Simulation summary

Within HSE06 ΔSCF on r2SCAN geometries, Ir_i in 4H-silicon carbide (4H polytype, charge +1, atom: Ir with 3 C at 1.83 to 2.16 Å and 4 Si at 2.18 to 2.46 Å, part of the defect) (remark: such values missed their lab check, which had only other elements; the frozen core may make Ir's shifts too large) is found to have an Ir 4f core-level shift with respect to Ir_Si in the +1 charge state of -1.18 eV.